Calculated properties

Formula; Space group; Case; Theory; Remark; Result
Ta; P42/mnm; Cu migration by the interstitial mechanism; DFT-r2SCAN; -; "net Bader charge of the Cu atom in the transition state -1.17 e; μ(Cu) at the transition state 0.0 μ_B; relaxation volume at the saddle point 16.8 Å^3; d_min(Cu-Ta) at the TS 2.27 Å"
single Cu adatom on suspended single-layer 1H-MoS₂ containing one S vacancy in its upper face, at 6% biaxial tension; -; adsorbed from above; r2SCAN+rVV10; -; "Cu Bader charge 0.03 e; Hirshfeld moment on Cu 0.10 μ_B; net magnetic moment (spin) 1 μ_B; shortest Cu-Mo distance 2.60 Å"
Al₃Sc; No. 221; substitutional Cu on the Al sublattice at an anti-phase boundary on (111), one half-crystal displaced by 1/2[11̄0] relative to the other; r2SCAN (VASP); -; "net atomic charge of Cu from Bader analysis, site nearest the fault plane -1.0 e; minimum Cu–Al separation for the site nearest the fault plane 2.750 Å; Cu off-site displacement (site nearest the fault plane) 0.06 Å; QTAIM charge of Cu at a site remote from the fault -0.9 e; smallest copper–aluminum separation well away from the fault 2.818 Å; distance of the Cu atom from its ideal site in the bulk-like region far from the fault 0.00 Å"
adsorbate-free Cu(111); -; "surface Cu atom (bonded to 9 Cu, and to Sn of the adsorbate; level with the adsorbate-free surface's top heavy atom; one of 2 alike) beside reacted SnCl4 (split into Cl2Sn (on Cu) and 2 × Cl (on Cu)), adsorbed at an areal density of 1.14/nm²"; r2SCAN on r2SCAN+rVV10 geometries; other products may be lower; "net Bader charge of the copper atom in the ground state -0.05 e; Bader charge of Cu with the core hole (hole charge included) 0.45 e"
MoP; No. 187; copper diffusion by exchange with a vacancy, substitutional on the Mo site, paired with V_Mo; DFT-r2SCAN; a structure wasn't relaxed in its final electronic state; "net Bader charge of the Cu atom in the transition state 0.41 e; μ(Cu) at the transition state 0.0 μ_B; relaxation volume at the saddle point 5.1 Å^3; d_min(Cu-P) at the TS 2.44 Å; d_min(Cu-Mo) at the TS 3.07 Å"
Cu_i in amorphous In₂O₃; -; +2 charge state, average over supercells; DFT-r2SCAN; a learned potential made the glass; "q_Bader(Cu) at the starting point of migration 1.10 e; total spin moment at the initial state (IS) of the hop 1 μ_B; distance from Cu to its nearest atom at the start of migration 1.92 Å; distortion energy of the amorphous matrix in the initial state of migration 2.84 eV"
one Cu atom on free-standing monolayer GaS with one S vacancy in the upper face; -; where it lands from below; r2SCAN+rVV10; -; "Cu Bader charge 0.56 e; Hirshfeld moment on Cu 0.00 μ_B; net magnetic moment (spin) 1 μ_B; shortest Cu-S distance 2.26 Å"
Cu_i in amorphous TeO₂; -; +1 charge state, average over supercells; DFT-r2SCAN; a learned potential made the glass; "q_Bader(Cu) at the starting point of migration 0.75 e; total spin moment at the initial state (IS) of the hop 0 μ_B; distance from Cu to its nearest atom at the start of migration 1.88 Å; distortion energy of the amorphous matrix in the initial state of migration 0.88 eV"